Simulation summary

Calculations on the etch step (*O)2SiF2 + HF(g) + H2O(g) → (*O)SiF3 + *OH + H2O(g) (HF breaking the Si-O back bond, with H2O as the proton's relay; once the site has reacted with 1 HF) on a-SiO$_2$, surface OH number density = 4.1 per nm² (at a site where one Si atom starts bonded to F at 1.57, F at 1.57, O at 1.61, O at 1.61 Å, 1.45 nm² cell) with ωB97M-V//r2SCAN+rVV10 with a CCSD(T) cluster correction (remark: r2SCAN+rVV10 missed its lab check on barriers; one patch of a glass that a learned potential made; one site of one small amorphous model; the surface is metastable, as it has a lower form) yield an activation barrier (from the adsorbed state) of 0.98 eV, a transition-state energy (relative to the separated reactants) of -0.23 eV and a reverse barrier (from the adsorbed products) of 1.03 eV. Calculations on the reaction Si-H* + SiCl4 → Si-SiCl3* + HCl on Si(100)-(2×1):H with one H per dimer atom (1.18 nm² cell) with r2SCAN+rVV10 (remark: this method missed its lab check on barriers; other bonds change too) yield an activation barrier (from the adsorbed state) of 2.02 eV, a transition-state energy (relative to the separated reactants) of 1.72 eV and a largest barrier from a minimum on the path itself of 2.07 eV.